First-principles data

Ni5SiO8 (C2/m)
functional: r2SCAN+U
formation energy: -1.5 eV/atom

Na2NiTiO4 (P2/c)
functional: r2SCAN+U
formation energy: -2.3 eV/atom

Au2Pd7Lu3 (P4/mmm)
functional: r2SCAN+rVV10
mass per unit volume: 13.80 g/cm3
energy relative to competing phases: 2 meV atom⁻¹
energy of cohesion: 5.33 eV/atom
density of states at the Fermi level: 0.13 per eV per atom

lutetium borate (LuBO3) (Cmcm)
functional: DFT-r2SCAN
elastic shear modulus: 109 GPa
Young's modulus (Y): 274 GPa